DFT results

crystal	space group	theory	remark	ΔE$_{f}$ [eV/atom]
Ni$_{3}$Pd	Pmm2, orthorhombic	r2SCAN meta-GGA	doubtful: it includes the strain energy of another functional's geometry	0.1
ZnFeO$_{2}$	P4/mmm, tetragonal	PW91	doubtful: it includes the strain energy of another functional's geometry	-1.0
In$_{7}$P$_{3}$Sb$_{4}$	Imm2, orthorhombic	GGA-PBE	-	-0.1
CsNbSe$_{3}$	Pm-3m, cubic	SevenNet-0 (machine-learned potential)	-	-0.8